Simulation summary

1. TiS [P-6m2]: GGA-PBE average Fermi velocity 2.186 10⁵ m/s
2. CuAl₃ [P4/mmm]: GGA-PBEsol average Fermi velocity 11.14 10⁵ m/s
3. beta-LiAg [Pm3̄m]: GGA-PBE (remark: doubtful) average Fermi velocity 8.783 10⁵ m/s
4. InBi [P6₃/mmc]: GGA-PBE (remark: doubtful) average Fermi velocity 8.177 10⁵ m/s
5. TaW₂ [P3̄m1]: revPBE (remark: doubtful) average Fermi velocity 7.052 10⁵ m/s
6. TiSi [Cmmm]: BLYP (remark: doubtful) average Fermi velocity 4.388 10⁵ m/s
7. L21 FeCo₂Ge: GGA-PBEsol average Fermi velocity 2.754 10⁵ m/s, maximum site-projected spin moment 2.829 Bohr magnetons
8. PdAu [R3̄m]: GGA-PBE average Fermi velocity 5.155 10⁵ m/s
9. BiInAsSb [R3m]: GGA-PBEsol (remark: doubtful) average Fermi velocity 9.569 10⁵ m/s
10. HfTi2 [P-6m2]: GGA-PBEsol (remark: doubtful) average Fermi velocity 2.413 10⁵ m/s
11. ZrTiN₂ [P6̄m2]: GGA-PBE (remark: doubtful) average Fermi velocity 4.235 10⁵ m/s
12. TeS₃ [Im3̄m]: GGA-PBE (remark: doubtful) average Fermi velocity 11.03 10⁵ m/s
13. In2NAs [P3m1]: GGA-PBE (remark: doubtful) average Fermi velocity 3.728 10⁵ m/s
14. TaNbAsP [Imm2]: GGA-PBE (remark: doubtful) average Fermi velocity 3.218 10⁵ m/s
15. HfZrN₂ [P6̄m2]: GGA-PBE (remark: doubtful) average Fermi velocity 4.725 10⁵ m/s
16. NiPt [P6̄m2]: vdW-DF-cx (remark: doubtful) average Fermi velocity 2.412 10⁵ m/s
17. Fe2Ni [P-3m1]: DFT-LDA average Fermi velocity 2.547 10⁵ m/s, maximum site-projected spin moment 2.142 Bohr magnetons
18. rock-salt LaSb [Fm3̄m]: GGA-PBE average Fermi velocity 6.004 10⁵ m/s
19. InTe [P6₃/mmc]: DFT-LDA (remark: doubtful) average Fermi velocity 7.043 10⁵ m/s
20. NbMo₂ [P3̄m1]: rVV10 (remark: doubtful) average Fermi velocity 7.390 10⁵ m/s
21. FePtGa₂ [P4/mmm]: DFT-LDA average Fermi velocity 4.524 10⁵ m/s
22. YSn₃ [Pm3̄m]: DFT-LDA average Fermi velocity 7.259 10⁵ m/s
23. MgPb [Pmma]: r²SCAN average Fermi velocity 12.21 10⁵ m/s
24. TiCo₂Hg [Fm3̄m]: r²SCAN average Fermi velocity 2.858 10⁵ m/s
25. HfN [P6₃/mmc]: GGA-PBE (remark: doubtful) average Fermi velocity 5.030 10⁵ m/s
26. MnCoS2 [P-3m1]: GGA-PBE (remark: doubtful) average Fermi velocity 3.191 10⁵ m/s
27. WMo3 [P4/mmm]: GGA-PBEsol (remark: doubtful) average Fermi velocity 4.982 10⁵ m/s
28. WMoN₂ [P3m1]: r²SCAN (remark: doubtful) average Fermi velocity 3.434 10⁵ m/s
29. BaZrPI [R3m]: GGA-PBEsol average Fermi velocity 2.155 10⁵ m/s
30. NiCu₂ [Immm]: WC average Fermi velocity 4.654 10⁵ m/s
31. hcp Y [P6₃/mmc]: r²SCAN (remark: doubtful) average Fermi velocity 2.879 10⁵ m/s
32. AuGaTe2 [P3m1]: optB88-vdW (remark: doubtful) average Fermi velocity 3.511 10⁵ m/s